Task: estimate the r2SCAN result for the cesium lithium sulfide CsLiS (P63/mmc, no. 194).
Answer: unit-cell parameter a 4.269 angstrom, lattice parameter c 10.58 angstrom, calculated density 3.419 g/cm3, mean nearest-neighbour distance 2.848 angstrom and minimum atomic pair distance r_min 2.465 angstrom

Task: estimate the PW91 result for W2MoSi3Ge3 (C2) (remark: doubtful: it includes the strain energy of another functional's geometry).
Answer: ΔH_mix relative to W2MoSi6 (C222) and W2MoGe6 (C222) 33.67 meV/atom

Q: What does r2SCAN+D3(BJ) give for a P(C) center (site 3 of 4) in zirconium tantalum carbide Zr2Ta5C7 (C2/m, no. 12) (sublattice concentration 1/21)?
A: The density of states within about 0.4 eV of the Fermi energy is 0.277 states/eV per atom.

Task: estimate the r2SCAN+rVV10 result for a nanosheet of Mo1 S1 Se1 (P63mc, no. 186) (4-layer-thick film) (remark: doubtful: the gap is so narrow that the bands may be crossed or inverted).
Answer: theoretical direct band gap 0.259 eV

Task: estimate the PBEsol result for intermetallic FePtNi2 (Pmmm, no. 47).
Answer: cell volume per atom 12.0 A^3/atom

Q: What does PET-OMat-S (machine-learned potential) give for the (110) facet of intermetallic Ni2Au3Al3 (P4mm, no. 99) (11.5 Å thick layer)?
A: The surface energy per unit area is 0.79 J m⁻².

Task: estimate the r2SCAN result for a neutral v(Ge) center in Ge1 S1 Se1 Sn1 (R3m, no. 160) (28-site supercell).
Answer: mean outward relaxation of the nearest neighbours around the defect 0.103 angstrom and maximum host-atom displacement Δr_max 0.145 angstrom

Q: What does r2SCAN give for a (001) slab of intermetallic NiCu6 (around 8 Å thick, {311} surface in the parent cubic setting, substitutional Au on the outermost Cu sites)?
A: The E_vac − E_F is 5.01 eV.

Q: What does LDA give for a neutral C(i) center in δ-TiH2 (48-site supercell)?
A: The density of states within about 0.4 eV of the Fermi energy is 0.467 states/eV per atom.

Q: What does LDA give for a nanosheet of In3 S1 Se1 Te1 (Cm, no. 8) (1-layer slab) (remark: doubtful)?
A: The valence band maximum below the vacuum level is 5.95 eV.

Q: What does RPBE give for the (001) surface of Ti2N (I41/amd) (6.5 Å film) (remark: doubtful: it includes the strain energy of another functional's geometry)?
A: The surface energy per unit area is 1.60 J m⁻².

Task: estimate the HSE06@PBE result for the indium gallium aluminum oxide In3GaAl4O12 (R3, no. 146).
Answer: theoretical energy band gap 4.38 eV

Q: What does PBE+D3(BJ) give for an As(Se) center (site 1 of 3) in Hf1 S7 Se3 Sn4 (P1, no. 1) (sublattice concentration 1/6) (remark: doubtful)?
A: The total spin magnetic moment of the cell is 0.221 μB and the largest atomic spin magnetic moment is 0.036 μB.

Task: estimate the PBE result for the (11-20) surface of PdNiBi2 (P-3m1) (4.3 Å film).
Answer: E_vac − E_F 3.81 eV

Task: estimate the PBEsol result for the (110) facet of yttrium scandium nitride Y2Sc3N5 (I4/mmm, no. 139) (4.7 Å thick layer).
Answer: theoretical direct band gap 0.367 eV

Task: estimate the PBEsol result for the (100) surface of TaNiSi2 (Pmn21) (4.1 Å film).
Answer: theoretical energy band gap 0.00 eV

Task: estimate the r2SCAN result for Ni substituting for Cu in CuSe2 (Pa-3) (1 in 8) (remark: doubtful: it includes the strain energy of another functional's geometry).
Answer: substitution energy E_sub -0.51 eV

Task: estimate the r2SCAN+rVV10 result for a (11-20) film of CoFe (about 9 Å thick, with Mo for the outermost Fe) (remark: doubtful).
Answer: E_vac − E_F 4.28 eV

Q: What does PBE give for a neutral v(Al) center (next to 8 Al and 4 Ta) in intermetallic TaNbAl6 (P4/mmm, no. 123) (32-site supercell)?
A: The mean outward relaxation of the nearest neighbours around the defect is -0.028 angstrom and the maximum host-atom displacement Δr_max is 0.060 angstrom.

Q: What does PBE give for the hafnium zirconium oxide HfZrO4 (P-4m2, no. 115) (with +2.4% equibiaxial strain applied parallel to (001))?
A: The theoretical widest band gap in the vicinity of the Fermi level is 3.824 eV and the theoretical gap between the highest occupied and lowest unoccupied levels is 3.824 eV.

Q: What does PBE+D3(BJ) give for a nanosheet of Ge1 Se6 Sn2 (C2/m, no. 12) (1-layer slab)?
A: The mean nearest-neighbour distance is 2.645 angstrom, the thickness d from the bottommost to the topmost atom is 3.251 angstrom, the unit-cell parameter a is 3.755 angstrom and the length of lattice vector b is 19.49 angstrom.

Task: estimate the revPBE+D3(BJ) result for the (110) surface of Rb2ClI (P4/mmm) (14.6 Å film).
Answer: surface energy per unit area 0.32 J m⁻²

Task: estimate the PBE+D3(BJ) result for the (11-20) facet of cadmium zinc telluride CdZnTe2 (R3m, no. 160) (9.0 Å thick layer).
Answer: surface energy per unit area 0.42 J m⁻²

Task: estimate the PBEsol result for the (010) facet of O4 Si1 Sn1 (Cmmm, no. 65) (6.4 Å thick layer).
Answer: valence band maximum below the vacuum level 7.57 eV

Task: estimate the LDA result for a sheet of MoReS4 (Cm) (1 layer).
Answer: cleavage energy 0.36 J m⁻²

Task: estimate the SCAN result for a neutral H(i) center in intermetallic Al2Cu (P-3m1, no. 164) (biaxial ε_∥ = +2% in (0001) ({111} in cubic indices), 27 atoms/cell).
Answer: density of states within about 0.4 eV of the Fermi energy 0.261 states/eV per atom

Q: What does PBE0@PBE give for a Si(Al) center in a sheet of Al1 B1 P2 (sublattice concentration 1/8)?
A: The theoretical widest band gap in the vicinity of the Fermi level is 1.901 eV, the theoretical gap between the highest occupied and lowest unoccupied levels is 1.047 eV, the total spin magnetic moment of the cell is 1 μB and the largest atomic spin magnetic moment is 0.120 μB.

Task: estimate the LDA result for Bi substituting for Ge (next to 4 Si) in SiGe (P3m1) (1 in 16) (remark: doubtful: it includes the strain energy of another functional's geometry).
Answer: substitution energy E_sub 1.52 eV

Q: What does r2SCAN give for the (100) surface of CsCrCl3 (C2/m) (12.4 Å film) (remark: not the ground state)?
A: The total magnetic moment per atom is 0.80 μ_B/atom.

Q: What does PBE give for the mercury zinc sulfide HgZnS2 (P3m1, no. 156)?
A: The theoretical widest band gap in the vicinity of the Fermi level is 0.372 eV and the theoretical gap between the highest occupied and lowest unoccupied levels is 0.372 eV.

Task: estimate the AM05 result for α-Ta.
Answer: density of states within about 0.2 eV of the Fermi energy 1.299 states/eV per atom and average electron speed at the Fermi level 6.146 10⁵ m/s

Task: estimate the PBEsol result for the (11-20) facet of potassium yttrium sulfide KYS2 (R-3m, no. 166) (10.1 Å thick layer) (remark: doubtful: it includes the strain energy of another functional's geometry).
Answer: surface energy per unit area 0.75 J m⁻²